Computed values

crystal & case & functional & remark & thermochemical onset at 0 K [eV] \\
\hline
Sn⁻ + O channel of DEA to gaseous SnO & - & B2GP-PLYP-D3(BJ)//ωB97X-D3(BJ) & not checked against measurements & 4.39 \\
gas-phase dissociative electron attachment e⁻ + tBuBr → tBu⁻ + Br & parent molecule: tert-butyl bromide & B2GP-PLYP-D3(BJ)//ωB97X-D3(BJ) & not checked against measurements & 3.04 \\
gas-phase dissociative electron attachment e⁻ + Y(EtCp)2 → Y(EtCp) + EtCp⁻ & - & r²SCAN-D4//ωB97X-D3(BJ) & not checked against measurements; a ground state's spin is unsure & 2.78 \\
the gas-phase ion-pair formation e⁻ + BMe3 → BMe2⁺ + CH3⁻ + e⁻ & - & CCSD(T)//ωB97X-D3(BJ) & not checked against measurements & 10.42 \\
dissociative electron attachment to gas-phase NbO(NH$_{2}$)$_{2}$ yielding O⁻ and Nb(NH$_{2}$)$_{2}$ & - & ωB97M-V//ωB97X-D3(BJ) & not checked against measurements & 6.26 \\
gas-phase ion-pair formation e⁻ + WF6(PMe3) → WF6⁻ + PMe3⁺ + e⁻ & - & B2GP-PLYP-D3(BJ)//ωB97X-D3(BJ) & not checked against measurements & 5.37 \\
gas-phase dissociative ionization e⁻ + AsH2(OEt) → AsH2 + OEt⁺ (rearranged) + 2 e⁻ & - & PBE0-D3(BJ)//ωB97X-D3(BJ) & not checked against measurements & 9.06 \\
NCO⁺ + TiCl$_{3}$ + 2e⁻ fragmentation channel of gas-phase TiCl$_{3}$(NCO) under electron impact & - & r²SCAN-D4//ωB97X-D3(BJ) & not checked against measurements & 15.95 \\
RhF + Cl⁺ + 2e⁻ channel in the electron ionization of gas-phase RhFCl & - & CCSD(T)//ωB97X-D3(BJ) & not checked against measurements & 16.47 \\
reaction SiHBrI(g) + e⁻ → SiHBr⁺(g) + I⁻(g) + e⁻ & - & r²SCAN-D4//ωB97X-D3(BJ) & not checked against measurements & 7.99 \\
gas-phase dissociative ionization e⁻ + NbO(OMe) → Nb(OMe) + O⁺ + 2 e⁻ & - & ωB97M-V//ωB97X-D3(BJ) & not checked against measurements & 21.19 \\
gas-phase dissociative ionization e⁻ + IrCp(CO)2 → IrCp(CO) + CO⁺ + 2 e⁻ & - & B2GP-PLYP-D3(BJ)//ωB97X-D3(BJ) & not checked against measurements; a ground state's spin is unsure & 17.26 \\
the gas-phase dissociative electron attachment e⁻ + GeH3(SMe) → GeH2(SMe)⁻ + H & - & B2GP-PLYP-D3(BJ)//ωB97X-D3(BJ) & not checked against measurements & 1.44 \\
the gas-phase dissociative electron attachment e⁻ + ReMe3 → ReMe2 + CH3⁻ & - & r²SCAN-D4//ωB97X-D3(BJ) & not checked against measurements & 2.92 \\
the gas-phase dissociative ionization e⁻ + FeF2(CO)3 → FeF2(CO)2 + CO⁺ + 2 e⁻ & - & PBE0-D3(BJ)//ωB97X-D3(BJ) & not checked against measurements & 14.20 \\
gas-phase DEA channel Si(SiH$_{3}$)Cl$_{2}$ + e⁻ → SiCl$_{2}$ + SiH$_{3}$⁻ & - & ωB97M-V//ωB97X-D3(BJ) & not checked against measurements & -0.04 \\
gas-phase dissociative ionization e⁻ + HfCpMe2 → HfCpMe + CH3⁺ + 2 e⁻ & - & CCSD(T)//ωB97X-D3(BJ) & not checked against measurements & 12.88 \\
the gas-phase dissociative electron attachment e⁻ + GeClBr → GeCl⁻ + Br & - & PBE0-D3(BJ)//ωB97X-D3(BJ) & not checked against measurements & 2.18 \\
the gas-phase dissociative ionization e⁻ + ScCl3(NCMe) → ScCl2(NCMe)⁺ + Cl + 2 e⁻ & NCMe: acetonitrile & r²SCAN-D4//ωB97X-D3(BJ) & not checked against measurements & 11.03 \\
gas-phase dissociative ionization e⁻ + RuCp(dmpd) → Ru(dmpd)⁺ + Cp + 2 e⁻ & dmpd: 2,4-dimethylpentadienyl & B2GP-PLYP-D3(BJ)//ωB97X-D3(BJ) & not checked against measurements & 11.19 \\
NH$_{3}$⁺ + SiF + 2e⁻ fragmentation channel of gas-phase SiF(NH$_{3}$) under electron impact & - & ωB97M-V//ωB97X-D3(BJ) & not checked against measurements & 10.86 \\
gas-phase DEA channel CF$_{3}$CH$_{2}$OCF$_{2}$CHF$_{2}$ + e⁻ → CHF$_{2}$CF$_{2}$OCH$_{2}$ + CF$_{3}$⁻ & parent molecule: 1,1,2,2-tetrafluoroethyl 2,2,2-trifluoroethyl ether & r²SCAN-D4//ωB97X-D3(BJ) & not checked against measurements & 2.22 \\
the gas-phase dissociative ionization e⁻ + HfCl3(OPh) → HfCl3⁺ + OPh + 2 e⁻ & - & B2GP-PLYP-D3(BJ)//ωB97X-D3(BJ) & not checked against measurements; spin-contaminated & 12.64 \\
gas-phase DEA channel InCl(NH$_{2}$)$_{2}$ + e⁻ → InCl(NH$_{2}$) + NH$_{2}$⁻ & - & r²SCAN-D4//ωB97X-D3(BJ) & not checked against measurements & 2.19 \\